| compound | case | theory | remark | result |
|---|---|---|---|---|
| atomistic model 2 of SiO2 on the (110) surface of silicon | Si atom (bonded to 4 O at 1.60 to 1.63 Å; 4.6 Å into the amorphous SiO2 from the interface) in a stack | PBEsol ΔSCF on HSE06 geometries | atoms' shifts narrowly missed their lab check; one small model of the interface; the frozen core made Si's shifts 12% too large in test molecules; includes this model's interface dipole | silicon 2p binding energy minus its average over the interior of the Si layer 3.57 eV; initial-state shift ΔEB of the Si 2p level relative to its mean in the interior of the silicon 1.23 eV; total minus initial-state Si 2p core-level shift (both relative to the mean line inside the Si) 2.34 eV |
| beta-trisilicon tetranitride | P replacing Si (P_Si), charge +1, atom: Si with 4 N at 1.72 to 1.79 Å, 2.9 Å from the defect | r²SCAN ΔSCF | such values missed their lab check; the frozen core may make Si's shifts 10 to 20% too large | Si 2p core-level shift relative to the perfect crystal 0.71 eV; initial-state term of ΔEB(Si 2p) (defective minus perfect crystal) 0.72 eV; ΔEB(Si 2p) due to final-state effects (vs. the pristine host) -0.01 eV |
| amorphous HfO2 film on amorphous SiO2 | Si atom (bonded to 3 O at 1.54 to 1.56 Å; 2.2 Å from the defect's centre; 3.6 Å into the amorphous SiO2 from the interface) at an O vacancy (charge +2; 3.1 Å into the amorphous SiO2 from the interface) in a stack | PBEsol ΔSCF on HSE06 geometries | atoms' shifts narrowly missed their lab check; one small model of the interface; includes a wider rearrangement of the stack; a final state kept from drawing electrons into an empty level; the frozen core made Si's shifts 12% too large in test molecules; not converged with the cell's size | change in the same atom's Si 2p binding energy on introducing the defect 1.76 eV; initial-state contribution to the Si 2p core-level shift relative to the same atom without the defect 1.87 eV |
| amorphous Hf0.5Zr0.5O2 film on amorphous SiO2 | Si atom (bonded to 4 O at 1.62 to 1.64 Å; 5.2 Å into the amorphous SiO2 from the interface) in a stack | PBEsol ΔSCF on HSE06 geometries | atoms' shifts narrowly missed their lab check; one small model of the interface; the frozen core made Si's shifts 12% too large in test molecules | Si 2p binding energy shift relative to the average inside the amorphous SiO2 0.16 eV; initial-state (IS) term of the Si 2p core-level shift (CLS) with the mean line inside the amorphous SiO2 taken as zero 0.17 eV; core-hole screening contribution to the Si 2p shift with respect to the average line in the interior of the amorphous SiO2 -0.01 eV |
| elemental silicon | C interstitial complexed with the N interstitial (C_i–N_i), charge -1, atom: Si with 1 N at 1.74 Å, 1 C at 1.80 Å and 3 Si at 2.31 to 2.45 Å, 1.7 Å from the defect | HSE06 ΔSCF on r²SCAN geometries | such values missed their lab check; one k-point can split like atoms by about 0.3 eV; the frozen core may make Si's shifts 10 to 20% too large | Si 2p core-level shift relative to the perfect crystal -0.22 eV |
| Si3N4-covered Si(001) | Si atom (bonded to 4 Si at 2.34 to 2.36 Å; 2.6 Å from the defect's centre; 7.8 Å into the Si from the interface) at interstitial H (charge -1; 8.1 Å into the Si from the interface) in a stack | HSE06 ΔSCF | atoms' shifts narrowly missed their lab check; one small model of the interface; the frozen core made Si's shifts 12% too large in test molecules | change in the same atom's Si 2p binding energy on introducing the defect -0.57 eV |
| amorphous SiO2 film on amorphous InGaZnO4 | Si atom (bonded to 4 O at 1.58 to 1.76 Å; 3.0 Å from the defect's centre; 5.4 Å into the amorphous SiO2 from the interface) at an O vacancy (charge +2; 3.0 Å into the amorphous SiO2 from the interface) in a stack | HSE06 ΔSCF | atoms' shifts narrowly missed their lab check; one small model of the interface; includes a wider rearrangement of the stack; atoms move off their sites; the frozen core made Si's shifts 12% too large in test molecules; not converged with the cell's size | Si 2p CLS vs. mean BE inside defect-free a-SiO2 1.95 eV |
| Hf0.5Zr0.5O2/SiO2/Si(001) | Si atom (bonded to 1 H at 1.48 Å, 1 O at 1.66 Å and 2 Si at 2.31 to 2.33 Å; 0.6 Å into the Si from the Si/SiO2 interface at the channel's upper face) in a stack | r²SCAN ΔSCF on HSE06 geometries | atoms' shifts narrowly missed their lab check; one small model of the interface; the frozen core made Si's shifts 12% too large in test molecules | silicon 2p binding energy minus its average over the interior of the Si layer 1.00 eV |
| sinoite (disilicon dinitride oxide) | N antisite on the O site complexed with the H interstitial (N_O–H_i), charge 0, atom: Si with 4 N at 1.71 to 1.73 Å, 1.7 Å from the defect | HSE06 ΔSCF on r²SCAN geometries | such values missed their lab check; the frozen core may make Si's shifts 10 to 20% too large | Si 2p core-level shift relative to the perfect crystal -0.37 eV |
| SiO2 on unstrained Si0.5Ge0.5(001) | Si atom (bonded to 2 O at 1.62 to 1.65 Å, 1 Si at 2.37 Å and 1 Ge at 2.44 Å; 1.0 Å into the Si0.5Ge0.5 from the interface) in a stack | r²SCAN ΔSCF on HSE06 geometries | atoms' shifts narrowly missed their lab check; one small model of the interface; the alloy is an ordered stand-in; the frozen core made Si's shifts 12% too large in test molecules | core-level shift (CLS) of Si 2p from its mean binding energy at interior sites of the Si0.5Ge0.5 1.97 eV |
| SiO2 on Si0.75Ge0.25(001) strained to Si | Si atom (bonded to 1 O at 1.66 Å and 3 Si at 2.36 to 2.42 Å; 4.9 Å from the defect's centre; 0.7 Å into the Si0.75Ge0.25 from the interface) at interstitial H (charge +1; 1.0 Å into the amorphous SiO2 from the interface) in a stack | r²SCAN ΔSCF on HSE06 geometries | atoms' shifts narrowly missed their lab check; one small model of the interface; the alloy is an ordered stand-in; the frozen core made Si's shifts 12% too large in test molecules | Si 2p CLS vs. the mean BE in the defect-free Si0.75Ge0.25 interior 1.30 eV |
| Si4O5N2-covered Si(001) | Si atom (bonded to 1 O at 1.67 Å, 1 N at 1.78 Å and 2 Si at 2.37 to 2.40 Å; 0.7 Å into the Si from the interface) in a stack | HSE06 ΔSCF | atoms' shifts narrowly missed their lab check; one small model of the interface; the frozen core made Si's shifts 12% too large in test molecules | silicon 2p binding energy minus its average over the interior of the Si layer 1.86 eV |